DFT results

Compound; Space group; System; Method; Remark; Result
densified SiO2 glass; -; one Ne atom, one amorphous cell, at the diffusion path's bottleneck, nearest atom 1.93 Å from its center in the gas-free matrix, minimum penetrant–matrix distance Ne–O 2.20 Å; r²SCAN on r²SCAN+rVV10 geometries; "not checked against measurements; the glass is a bond-switching model"; "activation energy of permeability (peak of the lowest-barrier path across the glass, gas-phase reference) 1.27 eV; migration energy E_m (deepest site to the peak of the lowest-barrier path across the glass) 1.22 eV"
the reaction AlBrI3* → AlI3* + Br* on Al-terminated Al3Ti(110); -; -; r²SCAN+rVV10//rev-vdW-DF2; the same calculation in rev-vdW-DF2 missed its lab check; reaction barrier measured from the adsorbed reactant 0.95 eV
bare monoclinic-phase ZrO2 (-111) substrate; -; "F atom (in F5W; bonded to W, and to Zr of the surface; F-W 2.06 Å, F-surface Zr 2.19 Å) of reacted WF6 (split into F5W (on O and Zr) and F (on Zr)), 0.75 nm⁻² coverage"; r²SCAN ΔSCF on r²SCAN+rVV10 geometries; "its lab check passed, but had no case like this; other products may be lower"; F 1s XPS binding energy referred to the vacuum level of the surface before adsorption and calibrated to a single measured peak 690.28 eV
gaseous TaCl4(NEtMe)⁻; -; doublet, anion of: tetrachloro(ethylmethylamido)tantalum; ωB97X-D3(BJ); -; θ_max(Cl–Ta–N) 109 degrees
InGaZnO4 in the amorphous phase; -; O atom (bonded to 1 In, 1 Ga and 1 Zn at 1.85 to 2.11 Å), defect-free quenched configuration #7; LAK on r²SCAN geometries; "such values missed their lab check; a learned potential made the glass"; ¹⁷O C_Q 5.36 MHz
gaseous FeCl2(CO)3; -; name: tricarbonyldichloroiron; r²SCAN-D4//ωB97X-D3(BJ); a ground state's spin is unsure; "ΔE(quintet → triplet) excluding zero-point energy -0.37 eV; electronic energy of the S = 0 state relative to the S = 2 state -0.57 eV"
diamond-structure Ge (Fd-3m) in which Te replaces 1.85% of the atoms (N_Te = 8.1×10²⁰ cm⁻³); -; periodic charge-neutral doping, pristine r2SCAN lattice constants, SOC not included, using the L-valley conduction band edge; TASK on r²SCAN geometries; not checked against measurements; number of conduction electrons per impurity atom 2
amorphous oxide with a metal composition of In:Ga:Zn = 10:1:1; -; O atom (bonded to 4 In at 2.14 to 2.40 Å), defect-free quenched configuration #2; r²SCAN with semicore states; "such values missed their lab check; a learned potential made the glass"; ¹⁷O C_Q 3.70 MHz
CaCu4In; F-43m; r2SCAN structure; LAK; -; ρ₀λ product (constant mean free path approximation) 12.0 ×10⁻¹⁶ Ω m²
surface-bound CH on the (211) facet of rhodium; -; supercell area of 1.07 nm²; rev-vdW-DF2; -; "work function at a coverage of 16.9 per nm² 3.28 eV; q_Bader per adsorbate (average, 16.9 nm⁻²) -0.25 e"
Si; Fd-3m; ordered alloy formed by replacing 1 out of every 32 Si atoms with As, I-43m Si31As cell, zero net charge, (111)[11-2] shear deformation with all other strains free to relax; r²SCAN; -; "relative volume change at 42% shear strain -6.3 %; relative volume change at 45.5% shear strain -7.6 %"
CaF2; Fm-3m; O at an interstitial site; HSE06; "a lower state may be missing; the carriers may be the host's own; a charge may not be stable; the host's gap may be too narrow; this method missed its lab check"; "transition level ε(+1/+2) measured from the VBM 0.64 eV; transition level ε(+1/+2) measured down from the CBM 8.81 eV; transition level ε(0/+1) measured from the VBM 1.67 eV; transition level ε(0/+1) measured down from the CBM 7.77 eV"